With r2SCAN with HSE06 band edges, we obtain for interstitial tantalum in cubic Sc2O3 (in the growth regime where the defect forms most readily) a formation energy at the VBM for charge state +2 of -1.95 eV and a formation energy at the VBM for charge state +1 of 1.79 eV.
Calculations on interstitial zirconium in ZrBaN2 [P4/nmm, tetragonal] (in the growth regime where the defect forms most readily) with r2SCAN with HSE06 band edges (remark: further charges may be stable) yield a formation energy at the VBM for charge state +3 of -1.99 eV, a formation energy at the VBM for charge state +2 of 0.04 eV and a formation energy at the VBM for charge state +1 of 2.08 eV.
With r2SCAN with HSE06 band edges, we obtain for interstitial cadmium in CdCa9O10 [C2/m, monoclinic] (in the growth regime where the defect forms most readily) (remark: further charges may be stable) a formation energy at the VBM for charge state +2 of 0.99 eV.
With r2SCAN with HSE06 band edges, we obtain for a tungsten-on-antimony substitution in RhSr2SbO6 [P21/c, monoclinic] (in the growth regime where the defect forms most readily) (remark: further charges may be stable) a formation energy at the VBM for charge state +1 of -1.25 eV and a formation energy at the VBM for charge state 0 of 0.68 eV.
With r2SCAN with HSE06 band edges, we obtain for Mn on Al's site in Al2O3 [Pbcn] (in the growth that favours it most) (remark: further charges may be stable) a formation energy at the VBM for charge state +4 of -1.28 eV and a formation energy at the VBM for charge state 0 of 0.83 eV.
With r2SCAN with HSE06 band edges, we obtain for a manganese-on-nickel substitution in NiAgSbS3 [P212121, orthorhombic] (in the growth regime where the defect forms most readily) (remark: further charges may be stable) a formation energy at the VBM for charge state +1 of -0.25 eV and a formation energy at the VBM for charge state 0 of 1.32 eV.
Calculations on a gadolinium-on-mercury substitution in SnHgAg2Te2S2 [C2, monoclinic] (in the growth regime where the defect forms most readily) with r2SCAN+rVV10 with HSE06 band edges yield a formation energy at the VBM for charge state +1 of 1.29 eV, a formation energy at the VBM for charge state 0 of 1.94 eV and a formation energy at the VBM for charge state -1 of 3.10 eV.